Computed values

According to r²SCAN+rVV10, Pbca HfO2(011) on Fm-3m Pt(111) (remark: this method missed its lab check) has a total (electronic + ionic) out-of-plane dielectric constant of the film of 20.0.

At the r²SCAN+rVV10 level, fluorite CaF2(110)/cubic FeCo(110) (remark: this method missed its lab check) shows a total (electronic + ionic) out-of-plane dielectric constant of the film of 6.93.